{"compound": "RaAs₃", "space_group": "C2/m", "system": "point defect Rb_{Ra}, on 1 of 8 sublattice sites", "method": "r2SCAN+SOC", "remark": "doubtful: it includes the strain energy of another functional's geometry", "substitution energy [eV]": 1.41}
{"compound": "UCuPO", "space_group": "P4/nmm", "system": "(100) surface plane, film thickness 5.6 Å", "method": "r²SCAN", "theoretical band gap [eV]": 0.00}
{"compound": "Ra2PdO3", "space_group": "Immm", "system": "(001) surface, 20.2 Å film", "method": "HSE", "electron affinity [eV]": 1.32}
{"compound": "Zr₆PtPd", "space_group": "Pm3̄", "system": "point defect Na_{Zr}, on 1 of 24 sublattice sites", "method": "r2SCAN+SOC", "density of states within about 0.4 eV of the Fermi level [states/eV per atom]": 1.063}
{"compound": "Hg3Mg2S4Se", "space_group": "Imm2", "method": "LDA", "theoretical band gap [eV]": 0.00}
{"compound": "GaAl₇N₇As", "space_group": "Pm", "system": "neutral point defect Alᵢ, 32-atom host supercell, chemical potentials taken from the elemental phases", "method": "r²SCAN", "formation energy [eV]": 5.63}
{"compound": "Hf₂Zr₂NbS₁₀", "space_group": "P3m1", "system": "neutral point defect V_{S} (site 8 of 10), 45-atom host supercell, chemical potentials taken from the elemental phases", "method": "HSE06+D3(BJ)", "remark": "doubtful: it includes the strain energy of another functional's geometry", "formation energy [eV]": 4.36}
{"compound": "MgPd₃Cu₂", "space_group": "P3̄m1", "system": "(101̄0) surface plane, film thickness 14.7 Å", "method": "r²SCAN", "density of states within about 0.2 eV of the Fermi level [states/eV per atom]": 0.248}
{"compound": "Sc₂Cu₃Al", "space_group": "P6₃/mmc", "system": "neutral point defect V_{Al}, 36-atom host supercell, chemical potentials taken from the elemental phases", "method": "GGA-PBEsol", "formation energy [eV]": 2.70}
{"compound": "MoWPt₄", "space_group": "C2/m", "method": "TM", "density of states within about 0.4 eV of the Fermi level [states/eV per atom]": 0.556}
{"compound": "Ti₂Ir₂Co₂GaAl", "space_group": "P4̄m2", "system": "point defect Nb_{Ti} (site 1 of 2), on 1 of 8 sublattice sites", "method": "GGA-PBEsol", "substitution energy [eV]": 1.23}
{"compound": "YTlSeTe", "space_group": "R3m", "system": "neutral Tl vacancy, 28-atom cell, from the pure elements", "method": "HSE", "remark": "doubtful: it includes the strain energy of another functional's geometry", "formation energy [eV]": 1.35}
{"compound": "Cs₃Cl₂Br", "space_group": "P3̄m1", "method": "PET-OMat-S (machine-learned potential)", "formation energy [eV per atom]": -2.05}
{"compound": "K₂VBr₆", "space_group": "Fm3̄m", "system": "(111) surface plane, film thickness 5.9 Å", "method": "HSE", "magnetic moment [μB per atom]": 0.11}
{"compound": "Au8In2SnPbSb4", "space_group": "Cmmm", "method": "GGA-PBEsol", "volume [Å³ per atom]": 22.8}
{"compound": "Al2PSb", "space_group": "Pmc21", "method": "PET-OMat-S (machine-learned potential)", "formation energy [eV per atom]": -0.34}
{"compound": "LaSAt", "space_group": "R-3m", "system": "Cl substituting for S, 1 in 8", "method": "r2SCAN+D3(BJ)", "lattice constant a [Å]": 4.749, "lattice constant c [Å]": 33.81, "mean distance from the doped site to its 4 nearest neighbours [Å]": 3.009, "change in volume per atom [%]": 0.494}
{"compound": "Ga₂AlSb₃", "space_group": "P6₃mc", "method": "HISS+SOC", "theoretical band gap [eV]": 0.93}
{"compound": "Pb₈SSe₆Te", "space_group": "Cmmm", "system": "point defect P_{Se} (site 2 of 2), on 1 of 12 sublattice sites", "method": "MS-PBEl", "remark": "doubtful: it includes the strain energy of another functional's geometry", "substitution energy [eV]": 1.82}
{"compound": "VPt₃", "space_group": "P6₃/mmc", "system": "(0001) surface plane, film thickness 6.7 Å", "method": "HSE", "density of states within about 0.2 eV of the Fermi level [states/eV per atom]": 0.474, "spin polarisation near the Fermi level [%]": -17.93, "largest spin moment on one atom [μB]": 2.038}
{"compound": "Ga6N2P3As", "space_group": "P3m1", "system": "Te substituting for As, 1 in 4", "method": "LDA", "remark": "doubtful", "net spin moment of the cell [μB]": 0.002, "largest spin moment on one atom [μB]": 0.000}
{"compound": "BaIrIn₂", "space_group": "Cmcm", "method": "r2SCAN+SOC", "remark": "doubtful: it includes the strain energy of another functional's geometry", "formation energy [eV per atom]": -0.49}
{"compound": "cubic Laves phase LaAl₂", "system": "point defect In_{Al}, on 1 of 16 sublattice sites", "method": "PET-MAD-S 1.6 (machine-learned potential)", "substitution energy [eV]": -0.11}
{"compound": "YNbO₄", "space_group": "P2/c", "system": "neutral point defect Nbᵢ, periodic cell with 24 atoms", "method": "PBEsol+DMFT", "largest lasting moment of a d shell in the paramagnet [μB]": 0.495, "largest instantaneous moment of a d shell [μB]": 1.548}